DFT (r2SCAN) run on Nb-Fe compound Nb₂Fe₃ (space group I4/mmm, #139) finished: formation energy = 0.04 eV atom⁻¹
DFT (r2SCAN) run on Al₂AsGa₂Sb₃ (space group C2, #5) finished: formation energy = -0.30 eV atom⁻¹
rev-vdW-DF2 run on AlAsB₃N₃ (space group Pm, #6) finished: formation energy = -0.61 eV atom⁻¹
DFT (r2SCAN) run on HfGeO4 (space group C2/m) (remark: doubtful: two programs disagree under PBEsol) finished: formation energy = -2.78 eV atom⁻¹
vdW-DF-cx run on Au-Pd-In compound AuPd₄In (space group Cmmm, #65) (remark: doubtful: it includes the strain energy of another functional's geometry) finished: formation energy = -0.28 eV atom⁻¹
DFT (r2SCAN) run on strontium cobalt boride (SrCo₂B₂) (space group Fddd, #70) finished: formation energy = -0.20 eV atom⁻¹
DFT (LDA) run on AlAsNSb (space group P3m1, #156) finished: formation energy = 0.30 eV atom⁻¹
SCAN+rVV10 run on Zr-Ta-Fe compound ZrTaFe₇ (space group Cm, #8) (remark: doubtful: it includes the strain energy of another functional's geometry) finished: formation energy = -0.09 eV atom⁻¹
DFT-PBEsol run on Sc-Hf-Fe compound Sc₂Hf₃Fe (space group P6₃/mmc, #194) finished: formation energy = 0.05 eV atom⁻¹
DFT-PBEsol run on Cr-Ru compound CrRu₂ (space group C2/m, #12) finished: formation energy = 0.04 eV atom⁻¹
PET-OMat-S (machine-learned potential) run on C₂NSc₆ (space group C2/m, #12) finished: formation energy = -0.77 eV atom⁻¹
rVV10 run on ordered TiSe₁.₂₅S₀.₇₅ (space group Pm, #6) finished: formation energy = -1.21 eV atom⁻¹
DFT (r2SCAN) run on cadmium aluminum hydride (CdAlH₅) (space group Immm, #71) finished: formation energy = 0.10 eV atom⁻¹
PET-OMat-S (machine-learned potential) run on In2B2As3P (space group Fmm2) finished: formation energy = 0.16 eV atom⁻¹
SCAN run on BrPbSbSr (space group R3m, #160) (remark: doubtful: it includes the strain energy of another functional's geometry) finished: formation energy = -1.22 eV atom⁻¹
SevenNet-0 (machine-learned potential) run on strontium palladium silicide (SrPdSi₂) (space group Cmcm, #63) finished: formation energy = -0.64 eV atom⁻¹
DFT-PBEsol run on tantalum cobalt silicide (TaCoSi) (space group Pnma, #62) finished: formation energy = -0.79 eV atom⁻¹
DFT (r2SCAN) run on Mg-Ni-Al compound Mg₅Ni₆Al (space group Immm, #71) finished: formation energy = -0.19 eV atom⁻¹
BEEF-vdW run on calcium cadmium oxide (CaCd₂O₃) (space group Cmmm, #65) (remark: doubtful: it includes the strain energy of another functional's geometry) finished: formation energy = -1.43 eV atom⁻¹
hybrid DFT (HSE06) run on Zr-Ni-Ru compound Zr₂NiRu (space group Pmc2₁, #26) finished: formation energy = -0.54 eV atom⁻¹
hybrid DFT (HSE06) run on Ba-Co-Cu compound BaCo₃Cu₂ (space group P6/mmm, #191) finished: formation energy = 0.08 eV atom⁻¹
hybrid DFT (HSE06) run on K3BiAs6Se12 (space group P-3) finished: formation energy = -0.49 eV atom⁻¹
MACE-MPA-0 (machine-learned potential) run on Pt-Au compound Pt₂Au₃ (space group I4/mmm, #139) finished: formation energy = 0.05 eV atom⁻¹
DFT-PBEsol run on CoPd5Si3 (space group I-4m2) finished: formation energy = -0.61 eV atom⁻¹